Simulation summary

r²SCAN gives Ca2Mg3Ni2 in C2/m a d_NN(Mg–Ni) of 2.62 Å and a d_NN(Ca–Ni) of 2.95 Å.

r2SCAN+rVV10 predicts that Y₅AlBi₂ in No. 62 has a d_NN(Y–Al) of 2.95 Å and a d_NN(Y–Bi) of 3.19 Å.

r²SCAN predicts that Ca₃Ni₄B₄N₃ in No. 139 has a d_NN(B–N) of 1.38 Å, a d_NN(Ni–B) of 2.08 Å and a d_NN(Ca–N) of 2.45 Å.

r²SCAN gives Sc₃Ir₄Si₄ in No. 71 a d_NN(Ir–Si) of 2.35 Å and a d_NN(Sc–Si) of 2.76 Å.